Relaxed structures from a DFT study of Bi on B's site in Al7BN8 (Cm)

They can include metastable forms and reference structures, such as a clean host or a free molecule. Learned potentials proposed many of the starting structures, and made any amorphous part.

A periodic cell (Al105B14BiN120, charge +2), relaxed in r2SCAN:
240
Lattice="9.7746 -9.1373 5.2844 -9.7746 -9.1373 -5.2844 4.8652 -9.1373 -10.5552" pbc="T T T"
N -1.709 -20.04 -13.285
N -1.71 -16.509 -13.285
Al -4.966 -16.654 -13.182
Al 0.058 -22.892 -13.133
Al 0.057 -13.657 -13.133
N 0.828 -21.372 -12.267
Bi -2.349 -18.275 -12.302
N 0.525 -18.274 -12.265
N -4.246 -15.233 -12.276
N 0.828 -15.178 -12.267
Al -2.415 -15.062 -12.251
N 2.972 -21.337 -10.668
N 2.972 -15.212 -10.668
N -1.928 -12.18 -10.678
Al -4.925 -15.229 -10.553
Al -0.033 -12.176 -10.552
N 3.113 -24.373 -10.524
Al 0.121 -21.333 -10.518
Al 4.867 -21.325 -10.547
N 3.082 -18.274 -10.529
N -1.773 -15.245 -10.535
Al 0.121 -15.216 -10.518
Al 4.867 -15.224 -10.547
N 3.114 -12.176 -10.524
Al 4.852 -9.137 -10.547
Al 0.119 -18.274 -10.434
N -1.786 -18.275 -10.267
Al 2.434 -10.691 -9.659
N 5.491 -25.909 -9.62
Al 2.471 -22.884 -9.634
N 5.486 -22.823 -9.626
N 0.637 -19.811 -9.598
Al 2.514 -19.789 -9.619
N 5.464 -19.821 -9.627
Al 2.514 -16.76 -9.618
N -4.293 -16.734 -9.63
N 0.637 -16.738 -9.598
N 5.464 -16.728 -9.627
N -4.284 -13.743 -9.644
Al -2.404 -13.722 -9.633
N 0.588 -13.669 -9.626
Al 2.471 -13.665 -9.633
N 5.486 -13.726 -9.625
N 0.571 -10.681 -9.635
N 5.492 -10.64 -9.619
Al -2.423 -16.639 -9.501
Al 4.93 -22.836 -7.853
Al -4.827 -13.702 -7.864
Al 4.93 -13.714 -7.853
Al 4.809 -10.758 -7.897
Al -4.821 -10.675 -7.867
Al 0.045 -10.649 -7.855
N 3.018 -22.971 -7.792
N 7.914 -22.639 -7.801
N 7.901 -19.907 -7.791
Al 0.076 -19.82 -7.82
Al 4.941 -19.782 -7.842
Al 9.82 -19.798 -7.846
N 3.03 -19.675 -7.781
N 3.03 -16.875 -7.781
Al 4.941 -16.768 -7.842
Al 9.82 -16.752 -7.846
Al 0.077 -16.73 -7.819
N 7.901 -16.642 -7.791
N 7.914 -13.91 -7.801
N -1.86 -13.837 -7.795
Al 0.053 -13.719 -7.846
N 3.018 -13.578 -7.791
N -6.739 -10.79 -7.804
N 2.952 -10.804 -7.808
N -1.867 -10.535 -7.801
N 2.952 -7.471 -7.808
N -1.847 -16.603 -7.725
N 0.651 -21.332 -6.972
Al 2.488 -21.322 -6.967
N 5.691 -21.316 -7.008
B 7.325 -21.283 -7.001
N 10.417 -21.301 -6.976
N 0.811 -18.275 -7.001
B 2.446 -18.275 -6.981
N 5.527 -18.275 -6.983
Al 7.362 -18.275 -6.969
N 10.577 -18.275 -7
B 7.325 -15.267 -7.001
N -4.077 -15.231 -7.008
B -2.44 -15.223 -6.958
N 0.65 -15.217 -6.972
Al 2.488 -15.228 -6.967
N 5.691 -15.233 -7.008
N 10.417 -15.248 -6.977
Al 7.36 -12.35 -6.967
B -7.318 -12.21 -7.028
N -4.233 -12.191 -7.014
Al -2.396 -12.186 -6.988
N 0.791 -12.187 -7.007
B 2.403 -12.191 -6.994
N 5.529 -12.179 -6.991
N -4.077 -9.137 -7.03
B -2.444 -9.137 -7.013
N 0.63 -9.137 -6.995
Al 2.459 -9.137 -6.979
N 5.3 -9.137 -7.004
N -6.779 -12.232 -5.458
N 2.968 -18.274 -5.393
N 12.731 -18.275 -5.377
N -1.919 -15.222 -5.376
N 7.847 -15.232 -5.393
N 2.953 -12.173 -5.397
N -1.906 -9.137 -5.417
N 2.953 -6.101 -5.397
Al 4.867 -18.274 -5.269
Al 9.863 -18.274 -5.252
Al -0.017 -15.228 -5.26
Al 9.742 -15.236 -5.268
Al -4.876 -12.202 -5.302
N -1.761 -12.197 -5.263
Al 0.106 -12.195 -5.253
Al 4.85 -12.183 -5.268
N 8.002 -12.167 -5.251
Al -4.736 -9.137 -5.275
Al -0.017 -9.137 -5.28
Al 0.106 -6.079 -5.253
N 3.129 -21.326 -5.247
Al 5.003 -21.32 -5.25
Al 0.121 -18.275 -5.239
N 7.996 -18.274 -5.248
N 3.129 -15.223 -5.247
Al 5.003 -15.229 -5.25
N -6.634 -9.137 -5.242
N 3.029 -9.137 -5.224
Al 4.856 -9.137 -5.152
Al -7.281 -10.71 -4.513
Al -7.281 -7.565 -4.513
Al 2.489 -19.832 -4.365
N 5.485 -19.774 -4.356
Al 7.363 -19.763 -4.359
N 5.485 -16.775 -4.356
Al 7.363 -16.786 -4.358
Al 2.488 -16.717 -4.364
N 10.345 -16.731 -4.351
Al 12.209 -16.721 -4.375
N -4.283 -13.684 -4.353
Al -2.399 -13.673 -4.355
Al 2.478 -13.736 -4.367
N 5.491 -13.669 -4.359
N -4.233 -10.693 -4.405
Al -2.359 -10.69 -4.399
N -4.233 -7.581 -4.405
Al -2.359 -7.584 -4.399
Al 2.478 -4.538 -4.367
N 0.608 -19.824 -4.348
Al -2.399 -16.784 -4.349
N 0.608 -16.725 -4.348
N 0.602 -13.73 -4.349
Al 7.37 -13.69 -4.349
N 10.363 -13.743 -4.342
N 5.481 -10.678 -4.346
N 0.56 -10.642 -4.347
Al 2.43 -10.643 -4.344
N 0.56 -7.632 -4.347
Al 2.43 -7.631 -4.345
N 0.601 -4.544 -4.349
Al 7.352 -10.773 -4.217
Al 0.073 -16.765 -2.573
Al 9.82 -16.762 -2.57
Al 4.953 -16.736 -2.583
Al 0.069 -13.694 -2.576
Al 4.948 -13.708 -2.58
Al 9.827 -13.693 -2.562
Al -4.645 -10.745 -2.628
Al 0.039 -10.67 -2.565
Al 4.928 -10.65 -2.551
Al 0.039 -7.604 -2.565
Al 4.928 -7.623 -2.551
Al -4.645 -7.529 -2.629
Al 0.069 -4.58 -2.575
N -1.844 -16.882 -2.51
N 7.908 -16.876 -2.516
N 3.036 -16.622 -2.519
N 3.029 -13.817 -2.533
N -1.846 -13.585 -2.509
N 7.914 -13.575 -2.51
N -1.894 -10.779 -2.517
N 3.017 -10.532 -2.519
N 3.017 -7.742 -2.519
N -1.894 -7.495 -2.517
N -1.846 -4.689 -2.509
N 3.029 -4.457 -2.533
N 7.927 -10.808 -2.441
N 0.664 -18.275 -1.697
Al 2.506 -18.275 -1.718
Al -2.384 -15.239 -1.699
N 0.821 -15.225 -1.734
B 2.456 -15.201 -1.743
N 5.541 -15.22 -1.729
Al 7.378 -15.225 -1.703
N 10.565 -15.225 -1.722
B 12.178 -15.221 -1.71
B -2.419 -12.228 -1.697
N 0.644 -12.179 -1.712
Al 2.486 -12.178 -1.702
N 5.698 -12.18 -1.724
B 7.335 -12.188 -1.674
Al -2.413 -9.137 -1.696
N 0.798 -9.137 -1.731
B 2.435 -9.137 -1.71
N 5.535 -9.137 -1.706
Al 7.377 -9.137 -1.659
N 0.644 -6.095 -1.711
Al 2.486 -6.096 -1.702
B -2.419 -6.046 -1.696
Al -2.384 -3.035 -1.698
N 0.821 -3.049 -1.734
N 2.996 -15.18 -0.174
N 7.855 -12.189 -0.091
N 2.967 -9.137 -0.12
Al 0.118 -15.217 0.015
Al 4.899 -15.21 -0.017
N 8.013 -15.214 0.022
N 3.13 -12.165 0.02
Al 5.007 -12.175 0.032
Al 9.757 -12.184 0.024
Al 0.113 -9.137 0.027
Al 4.871 -9.137 0.015
N 3.13 -6.109 0.02
Al 5.007 -6.099 0.032
Al 0.118 -3.057 0.015
N 8.019 -9.137 0.054
N 5.491 -13.727 0.932
Al 7.376 -13.738 0.93
Al 2.5 -13.649 0.904
Al 2.485 -10.683 0.918
N 5.494 -10.632 0.933
Al 7.376 -10.627 0.935
Al 2.485 -7.591 0.918
N 5.494 -7.642 0.933
Al 2.499 -4.625 0.904
Al 9.847 -10.647 2.712
N 7.931 -10.53 2.775
B 7.341 -9.137 3.567

A periodic cell (Al105B14BiN120), relaxed in r2SCAN with forces of up to 0.11 eV/Å left:
240
Lattice="9.7746 -9.1373 5.2844 -9.7746 -9.1373 -5.2844 4.8652 -9.1373 -10.5552" pbc="T T T"
N -1.647 -20.248 -13.388
N -1.647 -16.301 -13.388
Al -4.974 -16.669 -13.166
Al 0.038 -22.877 -13.125
Al 0.038 -13.673 -13.125
N 0.851 -21.372 -12.262
Bi -2.35 -18.274 -12.35
N 0.511 -18.274 -12.278
N -4.249 -15.225 -12.277
N 0.851 -15.177 -12.261
Al -2.405 -15.055 -12.277
N 2.985 -21.335 -10.663
N 2.984 -15.214 -10.663
N -1.929 -12.173 -10.666
Al -4.918 -15.232 -10.556
Al -0.036 -12.18 -10.553
N 3.113 -24.365 -10.529
Al 0.112 -21.326 -10.525
Al 4.874 -21.324 -10.543
N 3.085 -18.275 -10.533
N -1.78 -15.239 -10.537
Al 0.111 -15.223 -10.525
Al 4.874 -15.225 -10.542
N 3.113 -12.184 -10.529
Al 4.869 -9.137 -10.53
Al 0.064 -18.274 -10.431
N -1.777 -18.274 -10.147
Al 2.436 -10.7 -9.658
N 5.489 -25.9 -9.618
Al 2.47 -22.877 -9.635
N 5.492 -22.821 -9.623
N 0.643 -19.814 -9.603
Al 2.507 -19.786 -9.626
N 5.467 -19.815 -9.625
Al 2.507 -16.764 -9.626
N -4.307 -16.732 -9.625
N 0.643 -16.735 -9.602
N 5.467 -16.734 -9.625
N -4.287 -13.738 -9.643
Al -2.406 -13.727 -9.634
N 0.588 -13.673 -9.629
Al 2.47 -13.672 -9.635
N 5.491 -13.728 -9.623
N 0.571 -10.683 -9.641
N 5.49 -10.649 -9.618
Al -2.421 -16.663 -9.507
Al -4.826 -13.701 -7.865
Al -4.821 -10.673 -7.864
Al 4.801 -10.743 -7.881
Al 0.065 -10.645 -7.852
N 3.016 -22.957 -7.797
Al 4.93 -22.836 -7.85
N 7.898 -22.58 -7.777
N 7.903 -19.889 -7.792
Al 0.061 -19.822 -7.833
Al 4.934 -19.78 -7.843
Al 9.819 -19.798 -7.843
N 3.025 -19.668 -7.783
N 3.024 -16.881 -7.783
Al 4.934 -16.769 -7.843
Al 9.819 -16.752 -7.843
Al 0.061 -16.727 -7.833
N 7.902 -16.661 -7.791
N 7.898 -13.969 -7.777
N -1.86 -13.83 -7.792
Al 0.05 -13.722 -7.849
Al 4.93 -13.713 -7.849
N 3.016 -13.592 -7.797
N -6.737 -10.784 -7.81
N 2.931 -10.843 -7.815
N -1.853 -10.531 -7.797
N 2.931 -7.432 -7.815
N -1.863 -16.574 -7.708
N 0.646 -21.328 -6.971
Al 2.485 -21.317 -6.972
N 5.68 -21.304 -7.008
B 7.328 -21.278 -7.008
N 10.414 -21.306 -6.98
N 0.796 -18.275 -7.005
B 2.437 -18.275 -6.989
N 5.521 -18.275 -6.981
Al 7.358 -18.275 -6.965
N 10.58 -18.275 -6.998
B 7.327 -15.271 -7.008
N -4.083 -15.227 -7
B -2.439 -15.229 -6.956
N 0.646 -15.221 -6.971
Al 2.485 -15.232 -6.972
N 5.68 -15.245 -7.008
N 10.414 -15.245 -6.98
Al 7.37 -12.357 -6.992
B -7.315 -12.22 -7.026
N -4.233 -12.19 -7.012
Al -2.395 -12.181 -6.986
N 0.782 -12.194 -7.005
B 2.399 -12.187 -7.007
N 5.526 -12.186 -6.992
N -4.069 -9.137 -7.031
B -2.429 -9.137 -7.007
N 0.67 -9.137 -6.996
Al 2.53 -9.137 -6.971
N 5.127 -9.137 -7.006
N -6.787 -12.24 -5.504
N 2.962 -18.274 -5.397
N 12.737 -18.275 -5.371
N -1.921 -15.218 -5.361
N 7.846 -15.239 -5.382
N 2.954 -12.175 -5.398
N -1.874 -9.137 -5.424
N 2.954 -6.099 -5.398
Al 5.002 -21.318 -5.25
Al 4.863 -18.274 -5.267
Al 9.864 -18.275 -5.25
Al -0.02 -15.227 -5.259
Al 9.739 -15.233 -5.268
Al -4.884 -12.187 -5.294
N -1.757 -12.2 -5.261
Al 0.108 -12.198 -5.251
Al 4.856 -12.179 -5.272
N 7.995 -12.173 -5.252
Al -4.733 -9.138 -5.269
Al 0.014 -9.137 -5.282
Al 0.108 -6.077 -5.251
N 3.125 -21.32 -5.25
Al 0.115 -18.275 -5.242
N 7.994 -18.275 -5.243
N 3.125 -15.23 -5.25
Al 5.002 -15.23 -5.25
N -6.633 -9.138 -5.23
N 3 -9.137 -5.183
Al 4.843 -9.137 -5.175
Al -7.265 -10.738 -4.487
Al -7.265 -7.537 -4.487
Al 2.485 -19.828 -4.362
N 5.486 -19.771 -4.355
Al 7.366 -19.764 -4.351
N 5.486 -16.778 -4.355
Al 7.366 -16.785 -4.351
Al 2.485 -16.721 -4.361
N 10.346 -16.729 -4.356
Al 12.211 -16.712 -4.373
Al 2.482 -13.734 -4.375
N 5.488 -13.673 -4.359
Al 7.368 -13.685 -4.35
N -4.2 -10.686 -4.421
Al -2.343 -10.684 -4.397
N -4.2 -7.589 -4.421
Al -2.343 -7.591 -4.397
Al 2.482 -4.54 -4.375
N 0.602 -19.823 -4.347
Al -2.4 -16.783 -4.348
N 0.602 -16.727 -4.347
N -4.294 -13.679 -4.347
Al -2.407 -13.667 -4.348
N 0.605 -13.733 -4.348
N 10.363 -13.739 -4.345
N 5.468 -10.679 -4.34
N 0.562 -10.649 -4.338
Al 2.432 -10.649 -4.333
N 0.561 -7.625 -4.338
Al 2.432 -7.625 -4.333
N 0.605 -4.542 -4.348
Al 7.353 -10.749 -4.223
Al -4.691 -10.77 -2.651
Al -4.691 -7.504 -2.651
Al 0.074 -16.766 -2.567
Al 9.84 -16.767 -2.568
Al 4.954 -16.738 -2.58
Al 0.07 -13.692 -2.575
Al 4.949 -13.71 -2.58
Al 9.825 -13.691 -2.565
Al 0.039 -10.666 -2.558
Al 4.93 -10.652 -2.554
Al 0.038 -7.608 -2.558
Al 4.93 -7.621 -2.554
Al 0.07 -4.582 -2.575
N -1.845 -16.881 -2.507
N 7.922 -16.881 -2.513
N 3.037 -16.628 -2.525
N 3.031 -13.807 -2.546
N -1.841 -13.586 -2.511
N 7.914 -13.582 -2.508
N -1.88 -10.777 -2.514
N 3.019 -10.535 -2.505
N 3.018 -7.739 -2.505
N -1.881 -7.498 -2.514
N -1.841 -4.689 -2.511
N 3.031 -4.467 -2.546
N 7.912 -10.838 -2.424
N 0.665 -18.275 -1.693
Al 2.509 -18.275 -1.701
Al -2.386 -15.233 -1.7
N 0.815 -15.222 -1.738
B 2.46 -15.192 -1.741
N 5.542 -15.221 -1.727
Al 7.38 -15.23 -1.702
N 10.557 -15.218 -1.721
B 12.174 -15.225 -1.722
B -2.42 -12.223 -1.692
N 0.649 -12.178 -1.709
Al 2.489 -12.181 -1.696
N 5.691 -12.184 -1.716
B 7.336 -12.182 -1.672
Al -2.438 -9.138 -1.699
N 0.808 -9.137 -1.727
B 2.442 -9.137 -1.706
N 5.535 -9.137 -1.705
Al 7.378 -9.137 -1.675
B -2.42 -6.051 -1.692
N 0.648 -6.096 -1.709
Al 2.489 -6.093 -1.696
N 0.815 -3.053 -1.738
Al -2.386 -3.042 -1.7
N 2.987 -15.172 -0.22
N 7.853 -12.194 -0.077
N 2.973 -9.137 -0.116
Al 0.122 -15.218 0.019
Al 4.89 -15.225 -0.01
N 8.018 -15.212 0.023
N 3.128 -12.167 0.029
Al 5.004 -12.18 0.037
Al 9.755 -12.186 0.026
Al 0.108 -9.137 0.022
Al 4.874 -9.137 0.014
N 8.012 -9.137 0.049
N 3.128 -6.107 0.029
Al 5.004 -6.095 0.037
Al 0.122 -3.056 0.019
Al 2.509 -13.662 0.917
N 5.48 -13.733 0.937
Al 7.367 -13.745 0.936
Al 2.486 -10.681 0.922
N 5.492 -10.632 0.935
Al 7.374 -10.629 0.937
Al 2.486 -7.593 0.923
N 5.492 -7.642 0.935
Al 2.508 -4.613 0.917
Al 9.849 -10.646 2.717
N 7.93 -10.531 2.778
B 7.345 -9.137 3.575

A periodic cell (Al105B14BiN120, charge -2), relaxed in r2SCAN with forces of up to 0.15 eV/Å left:
240
Lattice="9.7746 -9.1373 5.2844 -9.7746 -9.1373 -5.2844 4.8652 -9.1373 -10.5552" pbc="T T T"
N -1.585 -20.364 -13.41
N -1.585 -16.187 -13.41
Al -4.989 -16.664 -13.198
Al 0.02 -22.85 -13.124
Al 0.02 -13.7 -13.123
Bi -2.459 -18.275 -12.57
N 0.876 -21.373 -12.256
N -4.247 -15.233 -12.286
N 0.876 -15.177 -12.256
Al -2.398 -15.059 -12.258
N 0.507 -18.275 -12.243
N 3.011 -21.339 -10.668
N 3.011 -15.21 -10.668
N -1.928 -12.166 -10.666
N 3.107 -24.36 -10.552
Al -4.91 -15.234 -10.562
Al -0.035 -12.182 -10.563
N 3.107 -12.189 -10.552
Al 4.858 -9.137 -10.554
Al 0.121 -21.327 -10.529
N 3.114 -18.274 -10.534
N -1.77 -15.231 -10.521
Al 0.121 -15.223 -10.528
Al 0.002 -18.275 -10.378
N 5.456 -25.892 -9.654
N 0.573 -10.683 -9.653
Al 2.439 -10.706 -9.674
N 5.456 -10.657 -9.654
Al 2.475 -22.875 -9.647
N 5.493 -22.83 -9.629
N 0.682 -19.839 -9.623
Al 2.519 -19.786 -9.638
N 5.483 -19.817 -9.631
Al 2.519 -16.763 -9.638
N -4.295 -16.728 -9.638
N 0.682 -16.711 -9.623
N 5.483 -16.732 -9.632
N -4.287 -13.73 -9.644
Al -2.402 -13.719 -9.626
N 0.594 -13.667 -9.634
Al 2.475 -13.674 -9.647
N 5.493 -13.719 -9.629
N -1.587 -18.275 -9.476
Al -2.408 -16.664 -9.484
Al 4.935 -22.839 -7.855
Al 0.003 -19.806 -7.883
Al 4.94 -19.78 -7.85
Al 9.824 -19.804 -7.861
Al 4.94 -16.77 -7.851
Al 0.004 -16.743 -7.883
Al 9.823 -16.746 -7.861
Al -4.83 -13.683 -7.861
Al 0.042 -13.722 -7.856
Al 4.934 -13.71 -7.856
Al -4.827 -10.664 -7.867
Al 4.785 -10.748 -7.914
Al 0.086 -10.641 -7.856
N 3.018 -22.947 -7.808
N 7.883 -22.565 -7.761
N 7.908 -19.885 -7.799
N 3.037 -19.665 -7.795
N 3.037 -16.884 -7.794
N 7.908 -16.665 -7.799
N 7.883 -13.985 -7.761
N -1.865 -13.773 -7.79
N 3.018 -13.602 -7.808
N 2.917 -10.871 -7.832
N -6.744 -10.782 -7.841
N -1.839 -10.518 -7.799
N 2.917 -7.404 -7.832
N -1.9 -16.439 -7.66
N 0.635 -21.315 -6.994
Al 2.472 -21.306 -6.99
N 5.679 -21.303 -7.013
B 7.33 -21.279 -7.013
N 10.41 -21.315 -6.995
N 0.795 -18.275 -7.033
B 2.432 -18.274 -7.011
N 5.527 -18.275 -6.986
Al 7.363 -18.275 -6.973
N 10.574 -18.275 -7.015
B 7.33 -15.271 -7.014
N -4.106 -15.198 -6.993
N 0.635 -15.234 -6.993
Al 2.472 -15.243 -6.989
N 5.679 -15.247 -7.013
N 10.409 -15.235 -6.996
Al 7.376 -12.353 -6.973
B -7.32 -12.199 -7.024
N -4.24 -12.171 -7
Al -2.398 -12.152 -6.976
N 0.784 -12.199 -7.01
B 2.398 -12.191 -7.024
N 5.527 -12.179 -7.002
N -4.05 -9.137 -7.039
B -2.411 -9.137 -7.015
N 0.71 -9.137 -7.004
Al 2.6 -9.137 -6.973
N 4.98 -9.137 -7.036
B -2.445 -15.194 -6.941
N -6.812 -12.2 -5.509
N 2.963 -18.274 -5.408
N 12.726 -18.275 -5.39
N 7.846 -15.247 -5.381
N 2.961 -12.176 -5.405
N -1.849 -9.137 -5.423
N 2.961 -6.098 -5.405
N 3.123 -21.319 -5.268
Al 5 -21.315 -5.257
Al 0.102 -18.274 -5.281
Al 4.863 -18.274 -5.274
N 7.997 -18.275 -5.25
Al 9.867 -18.274 -5.261
N -1.929 -15.186 -5.335
Al -0.029 -15.225 -5.279
N 3.123 -15.23 -5.267
Al 5 -15.234 -5.257
Al 9.739 -15.23 -5.278
Al -4.912 -12.154 -5.279
N -1.755 -12.189 -5.253
Al 0.11 -12.197 -5.257
Al 4.865 -12.179 -5.278
N -6.597 -9.137 -5.31
Al -4.722 -9.137 -5.278
Al 0.042 -9.137 -5.293
Al 0.109 -6.077 -5.258
N 8.004 -12.182 -5.236
N 3.012 -9.137 -5.165
Al 4.876 -9.137 -5.199
N 0.594 -19.818 -4.37
Al 2.475 -19.829 -4.384
N 5.489 -19.77 -4.358
Al 7.372 -19.761 -4.35
Al -2.397 -16.787 -4.391
N 5.489 -16.779 -4.358
N 0.594 -16.731 -4.37
Al 2.475 -16.72 -4.383
N 10.347 -16.729 -4.368
Al 12.214 -16.706 -4.39
N 0.613 -13.735 -4.364
Al 2.488 -13.735 -4.384
N 5.488 -13.682 -4.36
Al -7.275 -10.659 -4.426
N -4.184 -10.67 -4.408
Al -2.334 -10.673 -4.388
N 5.479 -10.684 -4.354
Al -7.275 -7.615 -4.426
N -4.184 -7.604 -4.408
Al -2.334 -7.602 -4.388
N 0.613 -4.54 -4.364
Al 2.488 -4.538 -4.384
Al 7.372 -16.788 -4.35
N -4.309 -13.657 -4.344
Al 7.372 -13.694 -4.342
N 10.368 -13.745 -4.35
Al -2.419 -13.648 -4.338
N 0.574 -10.653 -4.342
Al 2.447 -10.65 -4.331
N 0.574 -7.621 -4.342
Al 2.447 -7.624 -4.332
Al 7.367 -10.748 -4.2
Al 0.064 -16.766 -2.59
Al 9.86 -16.77 -2.572
Al 4.947 -16.747 -2.582
N 3.03 -16.629 -2.557
N 3.03 -13.818 -2.551
Al 0.077 -13.692 -2.591
Al 4.944 -13.729 -2.576
Al 9.816 -13.69 -2.572
Al -4.688 -10.762 -2.629
Al 0.05 -10.667 -2.563
Al 4.95 -10.663 -2.563
Al 0.05 -7.608 -2.563
Al 4.95 -7.61 -2.563
Al -4.688 -7.513 -2.629
Al 0.077 -4.583 -2.592
N 3.03 -4.456 -2.551
N -1.855 -16.884 -2.533
N 7.935 -16.893 -2.514
N -1.831 -13.577 -2.513
N 7.909 -13.639 -2.506
N -1.865 -10.768 -2.509
N 3.033 -10.542 -2.502
N 3.033 -7.732 -2.502
N -1.865 -7.507 -2.509
N -1.831 -4.697 -2.513
N 7.874 -10.973 -2.376
N 0.807 -15.226 -1.76
Al 7.429 -9.137 -1.824
N 0.807 -3.049 -1.761
N 0.659 -18.275 -1.719
Al 2.507 -18.274 -1.732
Al 7.376 -15.259 -1.692
Al -2.39 -15.229 -1.722
B 2.454 -15.212 -1.74
N 5.534 -15.241 -1.715
N 10.558 -15.213 -1.726
B 12.173 -15.22 -1.74
B -2.409 -12.227 -1.685
N 0.661 -12.182 -1.718
Al 2.503 -12.19 -1.698
N 5.668 -12.214 -1.709
B 7.329 -12.218 -1.657
Al -2.446 -9.138 -1.685
N 0.821 -9.137 -1.733
B 2.454 -9.137 -1.711
N 5.562 -9.137 -1.742
N 0.661 -6.093 -1.718
Al 2.503 -6.084 -1.698
B -2.409 -6.048 -1.685
Al -2.39 -3.045 -1.722
N 2.963 -15.212 -0.224
N 7.846 -12.226 -0.051
N 2.991 -9.137 -0.129
Al 4.862 -15.258 0.006
Al 0.122 -15.218 -0.004
N 8.019 -15.223 0.032
Al 0.028 -12.192 0.007
N 3.122 -12.188 0.035
Al 4.997 -12.2 0.039
Al 9.746 -12.186 0.005
Al 0.125 -9.137 0.017
Al 4.901 -9.137 -0.019
N 8.002 -9.137 -0.024
Al 0.028 -6.082 0.006
N 3.122 -6.086 0.035
Al 4.997 -6.075 0.039
Al 0.122 -3.057 -0.005
N 5.466 -13.756 0.941
Al 7.355 -13.763 0.947
Al 2.512 -13.698 0.923
Al 2.502 -10.685 0.915
N 5.493 -10.637 0.915
Al 7.378 -10.625 0.894
Al 2.502 -7.59 0.915
N 5.493 -7.638 0.915
Al 2.512 -4.576 0.923
Al 9.839 -10.645 2.695
N 7.92 -10.527 2.751
B 7.338 -9.137 3.551
